[SevenNet-0 (machine-learned potential)] Ta3VS10 (P4mm), at 3 GPa: cell volume per atom = 31.5 A^3/atom